Q: What does r2SCAN give for InAsS3 (Cmc2_1)?
A: The powder d_eff is 26.5 pm/V, the maximum SHG coefficient d for parallel pump and harmonic polarizations is 43.5 pm/V and the Miller's rule coefficient Δ is 0.049 pm/V.